First-principles data

Task: estimate the PBEsol ΔSCF on r2SCAN+rVV10 geometries result for a surface N atom (bonded to 2 H and 2 Si; donating 2 H bonds to N; 1.4 Å below the adsorbate-free surface's top heavy atom) beside intact adsorbed GeCl4 on β-Si3N4(0001) with 6.0 NH2 and 6.0 NH per nm² (coverage 0.67 per nm²) (remark: its lab check passed, but had no case like this; a bond of the surface opens).
Answer: binding energy Eb of the nitrogen 1s level with respect to the vacuum level of the surface without adsorbates (calibrated to one measured line) 402.83 eV and ΔBE(N 1s) vs. the substrate peak 2.28 eV

Q: What does r2SCAN ΔSCF on r2SCAN+rVV10 geometries give for an N atom (in C8H25N4Zr; bonded to 2 C and Zr; one of 3 alike) of reacted Zr(NMe2)4 (turned into C8H25N4Zr (with H from the slab, on O)) on silanol-terminated α-quartz SiO2(0001) slab (geminal SiOH: 9.7 nm⁻²) (coverage 0.70 × 10¹⁴ cm⁻²) (remark: its lab check passed, but had no case like this; other products may be lower)?
A: The binding energy Eb of the nitrogen 1s level with respect to the vacuum level of the surface without adsorbates (calibrated to one measured line) is 402.61 eV.